DFT results

Crystal & Space group & Case & Theory & Remark & Result \\
\hline
bismuth dioxide & #15 & - & a photodiode's simulation (drift-diffusion, with HSE06's gap and AMSET on r2SCAN's bands) & - & photodiode cut-off frequency 1.47 GHz; bandwidth-efficiency product (BEP) 1.47 GHz; photodiode saturation current density 213.6 A/cm²; quantum efficiency at a wavelength of 355 nm 100 % \\
strontium praseodymium copper selenide (SrPrCuSe$_3$) & #62 & - & a photodiode's simulation (drift-diffusion, with HSE06's gap and AMSET on r2SCAN's bands) & - & photodiode cut-off frequency 0.98 GHz; bandwidth-efficiency product (BEP) 0.98 GHz; photodiode saturation current density 63.9 A/cm²; quantum efficiency at a wavelength of 355 nm 100 % \\
Ag$_2$GeS$_3$ & #36 & - & a photodiode's simulation (drift-diffusion, with HSE06's gap and AMSET on r2SCAN's bands) & - & photodiode cut-off frequency 8.37 GHz; bandwidth-efficiency product (BEP) 8.37 GHz; photodiode saturation current density 480.6 A/cm²; quantum efficiency at a wavelength of 355 nm 100 % \\
silver zinc aluminum telluride (AgZn$_2$AlTe$_4$) & #121 & - & a photodiode's simulation (drift-diffusion, with HSE06's gap and AMSET on r2SCAN's bands) & - & photodiode cut-off frequency 11.12 GHz; bandwidth-efficiency product (BEP) 11.12 GHz; photodiode saturation current density 823.6 A/cm²; quantum efficiency at a wavelength of 355 nm 100 % \\
strontium aluminum phosphide (Sr$_3$Al$_2$P$_4$) & #15 & wavelength: 355, thickness: 2000, diameter: 50, bias: 3, gap: HSE06, bands: semilocal & a photodiode's simulation (drift-diffusion, with HSE06's gap and AMSET on r2SCAN's bands) & - & photodiode cut-off frequency 1.98 GHz; quantum efficiency at a wavelength of 355 nm 100 %; bandwidth-efficiency product (BEP) 1.98 GHz; photodiode saturation current density 129.6 A/cm² \\
eulytite-type bismuth germanate & - & - & a photodiode's simulation (drift-diffusion, with HSE06's gap and AMSET on r2SCAN's bands) & - & photodiode cut-off frequency 0.98 GHz; bandwidth-efficiency product (BEP) 0.98 GHz; photodiode saturation current density 123.5 A/cm²; quantum efficiency at a wavelength of 248 nm 100 % \\
monoclinic arsenic triselenide & - & - & a photodiode's simulation (drift-diffusion, with HSE06's gap and AMSET on r2SCAN's bands) & - & photodiode cut-off frequency 2.12 GHz; bandwidth-efficiency product (BEP) 2.12 GHz; photodiode saturation current density 140.3 A/cm²; quantum efficiency at a wavelength of 355 nm 100 % \\
SrSCl & Immm & wavelength: 355, thickness: 2000, diameter: 50, bias: 3, gap: HSE06, bands: semilocal, electron mobility: 2.5, hole mobility: 2.5, permittivity: 9 & a photodiode's simulation (drift-diffusion from r2SCAN+rVV10 and HSE06, with an input set by hand) & with an input set by hand & photodiode cut-off frequency 0.19 GHz; quantum efficiency at a wavelength of 355 nm 3 %; bandwidth-efficiency product (BEP) 0.01 GHz; photodiode saturation current density 38.1 A/cm² \\
O$_9$P$_2$Te$_2$ & #9 & - & a photodiode's simulation (drift-diffusion, with HSE06's gap and AMSET on r2SCAN's bands) & - & photodiode cut-off frequency 0.22 GHz; bandwidth-efficiency product (BEP) 0.14 GHz; photodiode saturation current density 113.1 A/cm²; quantum efficiency at a wavelength of 248 nm 66 % \\
silver mercury aluminum selenide (AgHg$_2$AlSe$_4$) & #82 & wavelength: 940, thickness: 600, diameter: 5, bias: 1.2, gap: HSE06, bands: hse06 & a photodiode's simulation (drift-diffusion, with HSE06's gap and carriers and r2SCAN's spectrum) & - & photodiode cut-off frequency 21.99 GHz; quantum efficiency at a wavelength of 940 nm 93 %; bandwidth-efficiency product (BEP) 20.38 GHz; photodiode saturation current density 6260.6 A/cm² \\
GePtS & #29 & - & a photodiode's simulation (drift-diffusion, with HSE06's gap and AMSET on r2SCAN's bands) & - & photodiode cut-off frequency 6.15 GHz; bandwidth-efficiency product (BEP) 6.15 GHz; photodiode saturation current density 938.0 A/cm²; quantum efficiency at a wavelength of 355 nm 100 % \\
KP$_2$SbSe$_6$ & #4 & - & a photodiode's simulation (drift-diffusion, with HSE06's gap and carriers and r2SCAN+rVV10's spectrum) & for evenly absorbed light, since the calculation absorbs none & photodiode cut-off frequency 1.17 GHz; photodiode saturation current density 632.3 A/cm² \\
BeP$_4$Si$_2$Zn & #121 & wavelength: 940, thickness: 600, diameter: 5, bias: 1.2, gap: HSE06, bands: hse06 & a photodiode's simulation (drift-diffusion, with HSE06's gap and carriers and r2SCAN's spectrum) & for evenly absorbed light, since the calculation absorbs none & photodiode cut-off frequency 79.32 GHz; photodiode saturation current density 30896.4 A/cm² \\
InSiTe$_3$ & #148 & wavelength: 980, thickness: 1500, diameter: 20, bias: 2, gap: HSE06, bands: hse06 & a photodiode's simulation (drift-diffusion, with HSE06's gap and carriers and r2SCAN+rVV10's spectrum) & - & photodiode cut-off frequency 5.56 GHz; quantum efficiency at a wavelength of 980 nm 22 %; bandwidth-efficiency product (BEP) 1.24 GHz; photodiode saturation current density 1248.9 A/cm² \\
AgBiP2Se6 & R-3 & - & a photodiode's simulation (drift-diffusion, with HSE06's gap and AMSET on r2SCAN's bands) & - & photodiode cut-off frequency 0.42 GHz; bandwidth-efficiency product (BEP) 0.42 GHz; photodiode saturation current density 34.0 A/cm²; quantum efficiency at a wavelength of 355 nm 100 % \\
Al$_3$BC$_3$ & #194 & - & a photodiode's simulation (drift-diffusion, with HSE06's gap and AMSET on r2SCAN's bands) & for evenly absorbed light, since the calculation absorbs none & photodiode cut-off frequency 3.19 GHz; photodiode saturation current density 883.7 A/cm² \\